1. Al4AsSb3 (R3m): TPSS mh* (harmonic average over directions) 0.211 m_0
2. BaCaLaNbO6 (Cm): r2SCAN+D3(BJ)-ATM (remark: doubtful) mh* (harmonic average over directions) 1.492 m_0
3. ordered ZnGe0.5Si0.5N2 (Pm, monoclinic): optB88-vdW (remark: doubtful) mh* (harmonic average over directions) 1.181 m_0
4. Cs4SiGeS6 (Cm): LDA mh* (harmonic average over directions) 1.463 m_0, mixing energy relative to Cs2SiS3 and Cs2GeS3 in the C2/m structure 0.673 meV per atom